Calculated properties

compound & symmetry & case & theory & remark & electron affinity [eV] \\
\hline
La$_{2}$NiTiO$_{6}$ & P2$_{1}$/c & (010) surface, t$_{film}$ = 8.3 Å & PBEsol & - & 4.35 \\
Tl$_{2}$Pb$_{2}$Se$_{3}$ & C2/m & (110) surface, t$_{film}$ = 4.1 Å & HISS & - & 3.22 \\
Ga$_{2}$STe$_{2}$ & Imm2 & (100) surface, t$_{film}$ = 12.3 Å & r2SCAN & - & 3.88 \\
CsZnAs & C2/m & (010) surface, t$_{film}$ = 6.3 Å & HSE06 & - & 2.57 \\
Rb$_{2}$AgNbS$_{4}$ & Fddd & (010) surface, t$_{film}$ = 16.9 Å & r²SCAN+D3(BJ)-ATM & - & 3.24 \\
BeZnSe2 & - & (010) film, about 8 Å thick ({110} on the underlying cubic axes) & r2SCAN & - & 2.78 \\
rutile GeO$_{2}$ & - & (100) surface, t$_{film}$ = 11.1 Å & PBEsol & - & 6.26 \\
CdZnO2 & Pna21 & (100) surface, 8.8 Å film & optPBE-vdW & - & 5.09 \\
CdCo$_{2}$F$_{6}$ & P-31m & (10-10) surface, t$_{film}$ = 9.0 Å & r²SCAN+rVV10 & - & 4.16 \\
CuMnBiSe3 & P21/m & (010) surface, 5.9 Å film & r2SCAN & not the ground state & 4.43 \\
ordered Sc$_{0.6}$Ga$_{0.4}$N & Immm & (010) surface, t$_{film}$ = 4.4 Å & PBEsol & - & 2.96 \\
MgLa$_{2}$HfO$_{6}$ & R-3 & (11-20) surface, t$_{film}$ = 5.7 Å & HISS & - & 1.44 \\